DFT results

Task: estimate the PBE result for ordered AlAs$_{0.75}$Sb$_{0.25}$ in Cm, #8 (remark: doubtful: it includes the strain energy of another functional's geometry).
Answer: energy of formation -0.4 eV per atom

Q: What does PBE give for ordered In$_{1.5}$Al$_{0.5}$O$_{3}$ in R3, #146?
A: The theoretical smallest direct gap is 1.734 eV.

Q: What does LDA give for Zr$_{5}$C$_{2}$N$_{3}$ in R-3m, #166 (+2.4% biaxial strain in the (0001) plane, other dimensions held)?
A: The density of states within about 0.2 eV of the Fermi level is 0.256 states/eV per atom.

Task: estimate the optB88-vdW result for Ti$_{3}$TaSi$_{3}$Ge in Pm, #6.
Answer: theoretical band gap 0.0 eV

Q: What does r2SCAN give for Nb$_{3}$Ta$_{2}$TiN$_{6}$ in P3m1, #156 (+1.6% biaxial strain in the (0001) plane, other dimensions held)?
A: The mean distance to the nearest neighbour is 2.231 Å, the shortest distance from Ta to its first shell of neighbours is 2.215 Å and the longest distance from Ta to its first shell of neighbours is 2.250 Å.

Q: What does optB88-vdW give for TaBiTe$_{4}$ in P-6m2, #187 (-2.25% uniaxial strain along [11-20])?
A: The density of states within about 0.2 eV of the Fermi level is 0.866 states/eV per atom.

Q: What does PBE give for Sr2Y2CP2 in P-6m2 (+3% uniaxial strain along [1-100])?
A: The density of states within about 0.2 eV of the Fermi level is 0.183 states/eV per atom, the energy relative to the unstrained cell is 4.131 meV/atom and the uniaxial stress, positive in tension is 1.780 GPa.

Q: What does SevenNet-l3i5 (machine-learned potential) give for ordered ZnSn$_{0.5}$Ge$_{0.5}$O$_{3}$ in R3, #146?
A: The energy of formation is -1.5 eV per atom.

Q: What does PBEsol give for PbSi$_{11}$ in P3m1, #156 (on the lattice of GeSi11)?
A: The density of states within about 0.4 eV of the Fermi level is 0.113 states/eV per atom, the shear modulus (Hill average) is 42.29 GPa, the Young's modulus (Hill average) is 111.6 GPa, the elastic constant C11 is 161.5 GPa, the elastic constant C12 is 78.82 GPa and the elastic constant C13 is 65.39 GPa.

Task: estimate the rSCAN result for SnSi2O6 in C222 (on the lattice of GeSi2O6) (remark: doubtful).
Answer: hole mass (harmonic mean over directions) 2.095 m_e

Q: What does MACE-MPA-0 (machine-learned potential) give for nickel germanide in Pm-3m, #221?
A: The energy of formation is 0.0 eV per atom.

Q: What does LDA give for Nb$_{8}$C$_{3}$N$_{5}$ in Amm2, #38?
A: The density of states within about 0.4 eV of the Fermi level is 0.417 states/eV per atom.